First-principles data

Formula, Symmetry, System, Theory, Remark, Result
AlF6La, "Fm-3m, cubic", -2% strain applied along the [110] axis, DFT (PBEsol), -, E_strained − E_unstrained 1.011 meV per atom; uniaxial normal stress (compression negative) -0.894 GPa
Au4InMn3, "I4/mmm, tetragonal", -, mBEEF, not the ground state; doubtful: it includes the strain energy of another functional's geometry, formation energy from the elements -0.33 eV atom⁻¹
As2Ga7PSb4, "R3m, rhombohedral", -, PET-OMAD-S (machine-learned potential), -, isotropic shear modulus μ (Hill approximation) 29.52 GPa; Young's modulus E in the Hill approximation 75.04 GPa; elastic stiffness coefficient c11 97.87 GPa; elastic stiffness coefficient c12 34.82 GPa; elastic stiffness coefficient c13 28.93 GPa; elastic stiffness coefficient c33 110.5 GPa
Sr2Sn2SeS3, I4/mmm, -, PET-MAD-S 1.6 (machine-learned potential), without LO-TO splitting, top zone-centre optical mode 247 cm^-1
Nb2CrMn3Ir6, C2/m, -, DFT (r2SCAN), doubtful: it relaxed to a cell whose proportions differ from the given one's by over 8%, net spin moment 1.26 μB/atom
C7H13Cl2N, "P212121, orthorhombic", 1 GPa, PET-OMAD-S+D3(BJ) (machine-learned potential), without LO-TO splitting, top zone-centre optical mode 3049 cm^-1
CoPtNi2, P4/mmm, -, EAM (force field), -, V/N 11.6 Å^3/atom
MnPdS3Se, "Cm, monoclinic", +1.6% strain applied along the [010] axis, r²SCAN+rVV10, -, lattice parameter a 12.30 Å; unit-cell edge length b 3.547 Å; c-axis length 6.008 Å; mass density 4.896 g/cm³; average nearest-neighbor distance 2.373 Å; min. Pd–1NN distance 2.394 Å
D019 SnV3, -, "under biaxial strain of -1.5% in the (0001) plane, other dimensions fixed", DFT (PBEsol), -, "density of electronic states g(E) within roughly 0.2 eV on either side of the Fermi level 1.377 states/eV per atom; E_strained − E_unstrained 8.195 meV per atom; average in-plane normal stress (+ tensile, − compressive) -5.768 GPa"
AlWZr2, "P4/mmm, tetragonal", -, DFT (r2SCAN), -, density of electronic states g(E) within roughly 0.2 eV on either side of the Fermi level 0.529 states/eV per atom; average Fermi velocity 4.641 10⁵ m/s; isotropic shear modulus μ (Hill approximation) 60.40 GPa; Young's modulus E in the Hill approximation 157.5 GPa; elastic stiffness coefficient c11 212.7 GPa; elastic stiffness coefficient c12 106.7 GPa
ZrGeO4, Cmmm, -, SCAN, -, conduction-band effective mass 0.39 m_e
BeMgO2, "I-42d, tetragonal", -, hybrid DFT (HSE06), -, calculated band gap 6.53 eV
MnNa2O4Rb, "I-4, tetragonal", -, DFT (r2SCAN), doubtful, conduction-band effective mass 2.60 m_e
Mg2S5Zn3, "Imm2, orthorhombic", +0.5% strain applied along the [010] axis, DFT (PBEsol), -, hole effective mass (harmonic mean over directions) 0.485 m_e; E_strained − E_unstrained 0.099 meV per atom; uniaxial normal stress (compression negative) 0.345 GPa
W2Zr3, "I4/mmm, tetragonal", -, DFT (PBEsol), -, B_0 135 GPa
AsCsP2Zn4, "P4/mmm, tetragonal", -, PET-OMat-S (machine-learned potential), -, formation energy from the elements -0.31 eV atom⁻¹
Sc2MnNiO6, P21/c, -, DFT (r2SCAN), -, maximum atom-resolved spin moment 2.907 Bohr magnetons
Ca2GeS4, "P21/m, monoclinic", -, B3LYP, -, calculated E_g^dir 3.697 eV
Mo2CoPt2CuAl2, P-4m2, on the lattice of Ti2CoPt2CuAl2, DFT (r2SCAN), -, net spin moment 0.70 μB/atom
oxygen, "C2/m, monoclinic", -, rev-vdW-DF2, doubtful, conduction-band effective mass 1.51 m_e
LaNbO6Zr, "P-31c, trigonal", using the LaTiNbO6 cell parameters, hybrid DFT (HSE06), -, B_0 189 GPa
Pb5Se6Zn, "C2/m, monoclinic", +2% strain applied along the [001] axis, DFT (LDA), -, calculated E_g^dir 0.579 eV
Ga3AlNAs3, R3m, -, MVS, -, density of electronic states g(E) within roughly 0.2 eV on either side of the Fermi level 0.043 states/eV per atom
Cs3RhF6, C2/m, -, SevenNet-0 (machine-learned potential), -, lowest zone-center optical phonon frequency (negative if imaginary) 23.98 cm^-1